Calculated properties

## Sn on Zn's site near the interface of amorphous Al2O3 on amorphous InGaZn4O7, 2.7 Å into the amorphous InGaZn4O7 from interface 2, at a site bonded to 4 O
r2SCAN results
remark: one site in one model; shallow levels aren't counted
q for E<sub>VBM</sub> ≤ E<sub>F</sub> ≤ E<sub>CBM</sub> in a-InGaZn<sub>4</sub>O<sub>7</sub>: 2 e

## splitting of CH₂C(O)CHCCCH* into co-products CH₂C(O)CHCC* and CH* on the (100) face of rhodium
harmonic transition-state theory on rev-vdW-DF2 results
remark: this method missed its lab check on barriers
lg(k<sub>fwd</sub>/s⁻¹) at 200 °C: 4.7
lg(k<sub>fwd</sub>/s⁻¹) at 300 °C: 6.1
lg(k<sub>fwd</sub>/s⁻¹) at 400 °C: 7.1
300 °C reverse rate constant per site at unit coverages, log10(k/s⁻¹): -0.3

## gallium vacancy near the interface of Al<sub>2</sub>O<sub>3</sub> with the (110) surface of In<sub>0.5</sub>Ga<sub>0.5</sub>As, 1.0 Å into the In0.5Ga0.5As from interface 1, the upper (110) face of In0.5Ga0.5As against Al2O3, at a site bonded to 3 As + 1 O
TASK results
remark: one site in one model; a metastable level in HSE06; includes a wider rearrangement of the stack; the carrier is trapped on other atoms nearby; the same calculation in HSE06 missed its lab check
E(-2/-3) − E<sub>V</sub>, with E<sub>V</sub> of In<sub>0.5</sub>Ga<sub>0.5</sub>As: 0.68 eV

## intermediate of the gas-phase ligand exchange Rh(C2H4)2(acac) + SiH3N(CH3)2 → Rh(N(CH3)2)(C2H4)2 + SiH3OC(CH3)(CHC(CH3)(O)), singlet, with both the old and the new bonds; acac: acetylacetonate
ωB97X-D3(BJ) results
Rh-O internuclear distance for the bond broken in going from reactants to products: 2.12 Å
MBO(Rh–O) for the bond broken during the reaction: 0.14
Si-N internuclear distance for the bond broken in going from reactants to products: 1.93 Å
MBO(Si–N) for the bond broken during the reaction: 0.61
Rh-N bond distance (bond that forms during the reaction): 2.12 Å
bond order (Mayer) of the Rh–N bond formed on going from reactants to products: 0.38

## oxygen interstitial near the heterointerface of an amorphous HfO<sub>2</sub> film on amorphous InGa<sub>3</sub>Zn<sub>2</sub>O<sub>8</sub>, 0.7 Å into the amorphous HfO2 from interface 1, bonded to 1 O at charge +2, bonded to 2 Hf + 2 Zn at charge -2
HSE06 results
remark: one site in one model; this method missed its lab check
A<sub>iso</sub>(17O) of the atom with the highest spin population, q = +2: -44.3 MHz

## polar orthorhombic hafnium oxide (No. 29), lanthanum replacing hafnium complexed with yttrium replacing hafnium, in its lowest form at each charge
DD-r²SCAN results
remark: the pair may not be bound; not checked against measurements
lowest diagonal component of the elastic dipole tensor in its principal axes, for charge state -2 and a Fermi level at the valence band edge (positive if it swells the crystal): 26.3 eV
intermediate principal value of the force dipole tensor (elastic dipole, positive for dilation of the crystal) in the -2 charge state, E<sub>F</sub> at the valence band top: 31.3 eV
highest principal component of the elastic dipole tensor, P<sub>max</sub> (charge state -2, Fermi level at the valence band maximum, positive for expansion of the host): 42.6 eV

## a-In–Ga–Zn–O with cation ratio In:Ga:Zn = 3:2:1, Zn atom (bonded to 4 O; 3.47 Å from the defect) at interstitial H (charge +1; as a hydroxyl; nearest metals In at 2.4 Å, In at 2.6 Å, Ga at 3.0 Å, In at 3.1 Å and In at 3.3 Å)
LAK on r²SCAN geometries results
remark: such values missed their lab check; a learned potential made the glass
electric quadrupole interaction constant C_Q(⁶⁷Zn): -22.7 MHz

## Ta in place of one N atom in the top plane of the TiN(100) surface, Ta relaxes off the site
r²SCAN+rVV10 on rescaled rev-vdW-DF2 geometries results
remark: the same calculation in rev-vdW-DF2 missed its lab check on pure metals
E<sub>f</sub>(Ta_N) with μ_Ta from bulk Ta and μ_N = E(NH<sub>3</sub>, g) − 3/2 E(H<sub>2</sub>): 6.01 eV
solute segregation energy (zero at the corresponding site 4.3 Å deep, negative where this site is more stable): -5.95 eV

## a-In-Ga-O (cation ratio In:Ga = 1:5), O atom (bonded to 3 Ga at 1.80 to 1.89 Å), defect-free, quenched sample 8
LAK on r²SCAN geometries results
remark: such values missed their lab check; a learned potential made the glass
¹⁷O QCC (C_Q): 4.15 MHz

## titanium aluminide (No. 123), interstitial bromine (Br<sub>i</sub>) diffusion
r2SCAN results
remark: not checked against measurements; run without spin, though r2SCAN would give the crystal moments
E<sub>m</sub> (3D diffusion, without ZPE): 1.72 eV
E<sub>m</sub> (3D diffusion, with ZPE): 1.70 eV

## periclase (magnesium oxide), scandium replacing magnesium complexed with an oxygen-site vacancy, charge 0, spin 1/2, about C2v symmetry, nucleus: Sc with 5 O at 2.13 to 2.25 Å, part of the defect and with the most spin
HSE06 results
remark: not checked against measurements
C<sub>Q</sub>(⁴⁵Sc): 6.38 MHz
asymmetry parameter of the electric-field-gradient (EFG) tensor: 0.32

## a-In–Ga–Zn–O with cation ratio In:Ga:Zn = 1:4:1, O atom (bonded to 1 In, 1 Ga and 1 Zn; 3.41 Å from the defect) at an O vacancy holding one H (charge +1; as H on metal; the missing O was bonded to 1 In, 1 Ga and 1 Zn; nearest metals Ga at 2.1 Å, Zn at 2.1 Å, In at 2.7 Å, Ga at 2.7 Å and Zn at 3.1 Å)
HSE06 on r²SCAN geometries results
remark: such values missed their lab check; a learned potential made the glass
¹⁷O QCC (C_Q): 4.65 MHz

## β-Si3N4(0001) with 6.0 NH2 and 6.0 NH per nm², reaction N-InMe2* + N2H4 → N-InMe(NHNH2)* + CH4 (co-reactant's ligand exchange; following N-H* + InMe3 → N-InMe2* + CH4; the grafted In is bonded to one N and two NH2 of the surface), 1.50 nm² cell
HSE06-D3(BJ)//r²SCAN+rVV10 results
energy of the slab's lowest unoccupied state relative to the vacuum level after reaction and removal of any gas-phase product: -1.11 eV

## monoclinic zirconia (No. 14), hafnium replacing zirconium complexed with a hydrogen interstitial, charge -1
r2SCAN results
remark: such values missed their lab check
initial-state shift in O 1s core-electron binding energy (ΔCEBE) from its perfect-crystal value, for a single atom 3.1 Å from the defect center: -0.23 eV
initial-state shift in O 1s core-electron binding energy (ΔCEBE) from its perfect-crystal value, for a single atom 3.2 Å from the defect center: -0.24 eV
initial-state shift in O 1s core-electron binding energy (ΔCEBE) from its perfect-crystal value, for a single atom 3.4 Å from the defect center: -0.18 eV
initial-state shift in O 1s core-electron binding energy (ΔCEBE) from its perfect-crystal value, for a single atom 3.6 Å from the defect center: -0.32 eV
O 1s core-electron binding energy shift ΔCEBE referenced to defect-free bulk (initial-state model, mean of 2 atoms at a distance of 4.1 Å from the defect centre): -0.27 eV

## a-In-Zn-O (cation ratio In:Zn = 1:3), Zn atom (bonded to 5 O at 2.02 to 2.13 Å), defect-free, quenched sample 5
r²SCAN with semicore states results
remark: such values missed their lab check; a learned potential made the glass; the sign means little, as η is near 1
electric quadrupole interaction constant C_Q(⁶⁷Zn): 5.8 MHz

## the reaction Zr(CH3O)(MeCp)2(CH3)(g) + 2 SiH4(g) → ZrSi2(s) + MeCpH(g) + cyclo[C(CH2)CHCHCHCH](g) + 1/2 C2H4(g) + HCHO(g) + 5 H2(g), MeCpH: 1-methylcyclopentadiene
RPBE//rev-vdW-DF2 results
remark: this method missed its lab check, putting depositions too far uphill
ΔE<sub>el</sub> for the reaction: 3.70 eV
Gibbs free energy of reaction at 200 °C and 1 bar partial pressure of each gas: -0.18 eV
Gibbs free energy of reaction at 300 °C and 1 bar partial pressure of each gas: -0.88 eV
Gibbs free energy of reaction at 400 °C and 1 bar partial pressure of each gas: -1.58 eV

## reaction SiH3CH3* → CH3* + SiH3* on Si-terminated TaSi2(10-12) precovered with 7.9 CH3 per nm², 1.53 nm² cell
harmonic transition-state theory on optB88-vdW//rev-vdW-DF2 results
remark: the same calculation in rev-vdW-DF2 missed its lab check on clean surfaces' barriers; the surface itself rearranges; the layer rearranges into a higher form than its reference, and a lower one may exist; the layer has a lower arrangement that the search missed; the barrier may be too high, as the path starts above the reactants' lowest state; counts from the reactant's rearranged layer; the top may be too high, as its layer is in a higher form than the reactant's; further bonds break past the saddle
300 °C reverse rate constant per site at unit coverages, log10(k/s⁻¹): -3.3

## indium aluminum arsenide InAl<sub>3</sub>As<sub>4</sub> (No. 215), iridium replacing indium, an ordered alloy
r2SCAN results
d<sub>min</sub>(Ir–As), q = +2: 2.40 Å
Ir displacement from the ideal lattice site, charge state +2: 0.02 Å
d<sub>min</sub>(Ir–As), q = +1: 2.41 Å
Ir displacement from the ideal lattice site, charge state +1: 0.06 Å

## Ga(CH<sub>3</sub>CH)(C<sub>2</sub>H<sub>5</sub>)<sub>2</sub> + CHF<sub>3</sub> abstraction channel of the gas-phase Ga(C<sub>2</sub>H<sub>5</sub>)<sub>3</sub> + CF<sub>3</sub> reaction
transition-state theory with Eckart tunneling on ωB97M-V//ωB97X-D3(BJ) results
log10 rate constant (cm3 molecule-1 s-1, 100 °C, high-P limit): -16.1
log10 rate constant (cm3 molecule-1 s-1, 200 °C, high-P limit): -15.7
log10 rate constant (cm3 molecule-1 s-1, 300 °C, high-P limit): -15.4
log10 rate constant (cm3 molecule-1 s-1, 400 °C, high-P limit): -15.2

## gas-phase reaction MoCp2 + SiF(OH)(OSiH3)2 → MoH(OSiF(OSiH3)2)Cp2, second reactant: a molecular model of a silanol beside a fluoride; surface modeled: silica
ωB97X-D3(BJ) results
entropy change from separated reactants to the triplet-path TS at 298 K and 1 bar: -211.5 J/(mol K)
zero-point energy contribution to the activation enthalpy relative to the separated reactants on the triplet pathway: -0.6 kJ mol⁻¹

## magnesium zinc selenide MgZnSe<sub>2</sub> (No. 115), tantalum replacing zinc, an ordered alloy, with the pure elements as reservoirs
HSE06 results
remark: a hybrid suits this metal reservoir poorly; not checked against measurements
ΔH<sub>f</sub> (E<sub>F</sub> = E<sub>VBM</sub> + E<sub>g</sub>/2): 2.27 eV
favored charge state for the Fermi level at the gap center: 1 e
formation energy in the +3 charge state with the Fermi level at the valence band maximum: -0.96 eV
formation energy in the +2 charge state with the Fermi level at the valence band maximum: -0.41 eV
formation energy in the +1 charge state with the Fermi level at the valence band maximum: 0.80 eV
formation energy in the 0 charge state with the Fermi level at the valence band maximum: 3.54 eV

## polar orthorhombic (Pca21) Hf0.5Zr0.5O2 with Sc on 6.25% of the cation sites and Cl on 3.12% of the anion sites, stress-free, one quasi-random Hf15Zr15Sc2O62Cl2 cell
r²SCAN+rVV10 results
remark: not checked against measurements
a-axis length: 5.277 Å
lattice parameter b: 5.065 Å
c: 5.087 Å

## niobium trialuminide (No. 139), tungsten diffusion by exchange with a vacancy, starting from W on Al's site and a vacancy of Al, whose lowest pair has W moved to Nb's site
optB86b-vdW on r²SCAN geometries results
remark: the same calculation in r2SCAN missed its lab check; an upper bound
diffusion activation energy at constant vacancy concentration: 0.54 eV

## a-Ga-Zn-O (cation ratio Ga:Zn = 5:1), Ga atom (bonded to 5 O at 1.88 to 2.02 Å) (the lower in coupling of 2 such), defect-free, quenched sample 8
r²SCAN with semicore states results
remark: such values missed their lab check; a learned potential made the glass
⁷¹Ga quadrupolar coupling constant C_Q: -17.8 MHz

## wurtzite AlN (P63mc), C on N's site next to Ge on Al's site, charge -1, spin 1/2, about Cs symmetry, nucleus: C with 1 Ge at 1.91 Å and 3 Al at 1.93 to 1.95 Å, part of the defect, 1.91 Å from the atom with the most spin
HSE06 results
remark: this charge is never the stable one
net unpaired spin inside the atomic Voronoi polyhedron: 0.003 electrons

## quartz (silica) (No. 154), sulfur replacing oxygen complexed with tin replacing silicon, charge +3, spin 1/2, about C1 symmetry, nucleus: Sn with 3 O at 1.91 to 2.24 Å and 1 Si at 2.62 Å, part of the defect, 3.54 Å from the atom with the most spin
HSE06 results
remark: the isotropic part lacks core polarization
¹¹⁹Sn isotropic hyperfine parameter: -2.77 MHz
A<sub>dip</sub>(¹¹⁹Sn) (A∥ = A<sub>iso</sub> + 2A_dip): -1.81 MHz

## wz-ZnS with a cation-site Mg concentration of 41.7%, stress-free, one quasi-random Zn28Mg20S48 cell
r2SCAN results
remark: not checked against measurements
thickness-extensional coupling factor squared, k_t²: 1.6 %

## HZO (No. 7), gallium replacing hafnium complexed with an oxygen-site vacancy, polar orthorhombic phase, Hf and Zr in alternate (001) planes, charge -2, spin 1/2, on the O site with 2 Hf and 1 Zr at a mean 2.11 Å, about C1 symmetry, nucleus: Zr with 7 O at 2.05 to 2.30 Å, with the most spin
DD-PBE0 on HSE06 geometries results
net unpaired spin inside the atomic Voronoi polyhedron: 0.263 electrons

## Al–Cp bond cleavage in CpAl(CH<sub>3</sub>CH(CH<sub>2</sub>)CH<sub>3</sub>)2* yielding Al(CH<sub>3</sub>CH(CH<sub>2</sub>)CH<sub>3</sub>)2* and surface-bound Cp on the Al/Ir termination of IrAl(110)
harmonic transition-state theory on RPBE//rev-vdW-DF2 results
remark: an adsorbate's ring lies on the surface, and has nearly left its metal
lg(k<sub>fwd</sub>/s⁻¹) at 200 °C: 9.9
lg(k<sub>fwd</sub>/s⁻¹) at 300 °C: 10.6
lg(k<sub>fwd</sub>/s⁻¹) at 400 °C: 11.1

## hexagonal gallium nitride, fluorine replacing nitrogen complexed with germanium replacing gallium, in its lowest form at each charge
HSE06 results
remark: not checked against measurements
lowest diagonal component of the elastic dipole tensor in its principal axes, for charge state +1 and a Fermi level at the valence band edge (positive if it swells the crystal): 3.2 eV
intermediate principal value of the force dipole tensor (elastic dipole, positive for dilation of the crystal) in the +1 charge state, E<sub>F</sub> at the valence band top: 5.8 eV
highest principal component of the elastic dipole tensor, P<sub>max</sub> (charge state +1, Fermi level at the valence band maximum, positive for expansion of the host): 12.7 eV

## the aqueous cleavage of the Si-Si bond of SiH(OH)2-SiH3 (a cluster model of silicon) by NH2O⁻, 3 further explicit waters, etchant at 1 mol/L, associative path
LC-ωPBE-D3(BJ)/SMD//B3LYP-D4 results
remark: this method missed its lab check
free energy of activation ΔG<sub>act</sub> (25 °C, max. rise from reactants or any prior minimum): 47.3 kJ mol⁻¹
log10(k<sub>Eyring</sub>/s⁻¹) per bond at 25 °C with 1 mol/L etchant: 4.5

## initially bare Mo(110), then modified (added N: 7.2 per nm²), recoil ejection of N from the surface, kick along the outward normal to the N atom, which has 3 N-Mo bonds to the surface and is outermost, 0.84 nm² cell at 0 K, one trajectory after a recoil of 6.784 eV
r²SCAN molecular dynamics results
atomic-sphere magnetic moment of the N at t = 5.86 fs: 0.00 Bohr magnetons
atomic-sphere magnetic moment of the N at t = 13.96 fs: 1.14 Bohr magnetons
atomic-sphere magnetic moment of the N at t = 27.21 fs: 1.65 Bohr magnetons
atomic-sphere magnetic moment of the N at t = 44.06 fs: 1.82 Bohr magnetons
atomic-sphere magnetic moment of the N at t = 69.32 fs: 1.90 Bohr magnetons